Computed values

- Zn2O(SO4) (space group C2/m): HSE06 computed band gap 5.38 eV
- triclinic C15H11NO2S (space group #2): r2SCAN+rVV10 nearest neighbours (C–H) 1.08 Å, nearest neighbours (C–O) 1.21 Å, nearest neighbours (C–C) 1.38 Å, nearest neighbours (C–N) 1.41 Å, nearest neighbours (N–S) 1.71 Å
- monoclinic Y6GeC2Se3 (space group #12): HSE06 computed band gap 0.00 eV
- orthorhombic GaTa2V2Se8 (space group #44): r²SCAN site moments (Ta) 0.23 μB
- monoclinic MgMn4O8 (space group #12): r2SCAN+U energy above hull 64 meV/atom, density 4.61 g/cm³
- rhombohedral Hf3Fe7Co2 (space group #166): r²SCAN states at Fermi level with spin-orbit coupling 0.66 per eV per atom, cohesive energy with spin-orbit coupling 5.14 eV/atom
- monoclinic Cs2BaNb2O7 (space group #12): r²SCAN quadrupole coupling size (Ba) 10.1 MHz, highest NQR line (Ba) 5.07 MHz, field gradient Vzz (Nb) -11.0 ×10²¹ V/m², field gradient's asymmetry (Nb) 0.14, quadrupole coupling size (Nb) 85.4 MHz, highest NQR line (Nb) 14.2 MHz
- monoclinic SrYAgS3 (space group #12): r²SCAN field gradient Vzz (Y) 0.94 ×10²¹ V/m², field gradient's asymmetry (Y) 0.99